DFT results

When ordered Ga₀.₈Al₀.₂As [Cm, No. 8] is calculated with DFT-PBEsol (remark: doubtful: it relaxed to a cell whose proportions differ from the given one's by over 8%), the formation energy is -0.3 eV per atom.

When C3 Ge1 Si3 Sn1 [Pm, No. 6] is calculated with PET-OMAD-S (machine-learned potential), the formation energy is 0.3 eV per atom.

We ran DFT-PBEsol on HgZnSeTe [R3m] and found that its formation energy is -0.3 eV per atom.

When corundum-type indium sesquioxide [R3̄c, No. 167] is calculated with DFT-PBE, the formation energy is -1.6 eV per atom. Experiment gives it a formation enthalpy of -925.92 kJ/mol (α, 298 K).